- orthorhombic Zn₅Hf (#65): HISS theoretical band gap Eg 0.00 eV
- rhombohedral Sn₆Cu₃NiCo₂ (#148), 4 GPa: DFT-HSE06 theoretical band gap Eg 0.00 eV